DFT results

With HSE06, we obtain for the S_O-V_O complex in ZnO (net spin moment: 1 μB for charge +1, 0 μB for charge 0) (remark: one charge is never the lowest (negative U); such values missed their lab check) a relaxation energy (charge +1, from the geometry of charge 0) of 1.00 eV, a Huang Rhys factor (charge +1, from the geometry of charge 0) of 57, an effective phonon energy (charge +1, along the +1/0 configuration coordinate) of 15 meV, a relaxation energy (charge 0, from the geometry of charge +1) of 1.06 eV, a Huang Rhys factor (charge 0, from the geometry of charge +1) of 46 and an effective phonon energy (charge 0, along the +1/0 configuration coordinate) of 20 meV.

With HSE06 on r²SCAN geometries, we obtain for an O atom (bonded to 3 In and 1 Zn; 2.62 Å from the defect) at an O vacancy holding two H (charge +2; as one H on metal and a hydroxyl; the missing O was bonded to 4 In; nearest metals In at 1.9 Å, In at 2.0 Å, In at 2.4 Å, In at 2.6 Å and In at 3.3 Å) in a-InZnO (In:Zn = 2:1) (remark: such values missed their lab check; a learned potential made the glass; includes a lasting rearrangement of the glass) a quadrupole coupling C_Q of ¹⁷O of 5.26 MHz.